* V_O near the a-HfO2/a-In2O3 interface, 1.0 Å into the amorphous HfO2 from interface 1, total charge 0, reaction: the O vacancy + H2 → 2 H on its cations: RPBE (remark: one path at one site in one model; an end point may not be fully relaxed; may include a change elsewhere in the stack; the path dips below its end; not checked against measurements) energy of the final state relative to the initial state -0.86 eV
* regular As-As bond near the Al2O3/As-terminated In0.5Ga0.5As(001) interface, 1.2 Å into the In0.5Ga0.5As from interface 1, the upper As-terminated (001) face of In0.5Ga0.5As against Al2O3, total charge 0, reaction: among the atoms of As-As + HF, a step that breaks As-As, Al-O and F-H and forms As-As, As-H, Al-F and Al-F: r²SCAN (remark: one path at one site in one model; an end point may not be fully relaxed; the path dips below its start; not checked against measurements) energy of the final state relative to the initial state -1.54 eV
* V_O near the a-Al2O3/a-In3GaZn2O8 interface, 2.2 Å into the amorphous Al2O3 from interface 1, total charge +1, reaction: H in the O vacancy → the vacancy + H on a nearby anion: HISS (remark: one path at one site in one model; an end point may not be fully relaxed; the path dips below its start; the reactants have a lower arrangement; the products have a lower arrangement; not checked against measurements) energy of the final state relative to the initial state 0.49 eV
* V_O defect in the interface region of a-SiO2 on a-InGaZnO4, interface model 2, 1.8 Å into the amorphous SiO2 from interface 1, total charge 0, reaction: Si-Si + NH3 → Si-NH2 + H-Si: r²SCAN (remark: one path at one site in one model; may include a change elsewhere in the stack; not checked against measurements) energy of the final state relative to the initial state -2.13 eV